Simulation summary

PET-OMAD-S (machine-learned potential) run on stannite Cu2HgSiTe4 in I-42m (remark: without LO-TO splitting) finished: ω_max(Γ) = 344 cm⁻¹